Computed values

Formula, Space group, System, Functional, Remark, "Log10 of the equilibrium pairing constant (the pairs' concentration over the product of the lone atoms', all per host atom, in dilute solution at 100 °C)", "Log10 of the equilibrium pairing constant (the pairs' concentration over the product of the lone atoms', all per host atom, in dilute solution at 400 °C)"
cubic iridium (Ir), Fm3̄m, "defect pair of aluminum and off-center oxygen, each replacing one iridium atom,, 108-site supercell", RPBE on rescaled r²SCAN geometries, "not checked against measurements; may include binding to the vacancy beside O; only an order of magnitude, with no vibrational entropy", 12.2, 7.0